Formula & Space group & Functional & Result \\
\hline
HfTaNb4 & C2/m & DFT (r2SCAN) & N(EF) with SOC 1.57 per eV per atom; cohesive energy including spin-orbit coupling 6.46 eV/atom \\
Pt3Pd4La2 & No. 69 & DFT (r2SCAN) & N(EF) with SOC 0.45 per eV per atom \\
Ni2Ti2GeSb & No. 122 & DFT (r2SCAN) & N(EF) with SOC 0.55 per eV per atom \\
ScMgSn3 & Pbcm & DFT (r2SCAN) & N(EF) with SOC 0.44 per eV per atom \\
NpUCs2S4 & No. 10 & r2SCAN+rVV10 & N(EF) with SOC 0.19 per eV per atom \\
Zn2Pt3Ni & No. 123 & DFT (r2SCAN) & N(EF) with SOC 0.45 per eV per atom; cohesive energy including spin-orbit coupling 4.21 eV/atom \\
Pb2GeSbS5 & No. 36 & r2SCAN+rVV10 & N(EF) with SOC 0.12 per eV per atom \\
TaRu3P2 & Pmc21 & DFT (r2SCAN) & N(EF) with SOC 0.54 per eV per atom; cohesive energy including spin-orbit coupling 6.08 eV/atom \\
LiWPt6 & P4/mmm & DFT (r2SCAN) & N(EF) with SOC 0.56 per eV per atom; cohesive energy including spin-orbit coupling 5.38 eV/atom \\
Li3Pu3SnS8 & R-3m & DFT (r2SCAN) & N(EF) with SOC 0.27 per eV per atom \\
Zn2PtCa3 & No. 62 & DFT (r2SCAN) & N(EF) with SOC 0.63 per eV per atom; cohesive energy including spin-orbit coupling 2.92 eV/atom \\
InPt2Tb & No. 194 & DFT (r2SCAN) & N(EF) with SOC 0.52 per eV per atom \\
In2Pt9Mg & No. 123 & DFT (r2SCAN) & N(EF) with SOC 0.77 per eV per atom \\
SnAlAg3 & No. 11 & DFT (r2SCAN) & N(EF) with SOC 0.32 per eV per atom \\
Ga2MnHf6 & No. 189 & DFT (r2SCAN) & N(EF) with SOC 0.79 per eV per atom \\
TiPt2 & Immm & DFT (r2SCAN) & N(EF) with SOC 0.56 per eV per atom; cohesive energy including spin-orbit coupling 5.90 eV/atom \\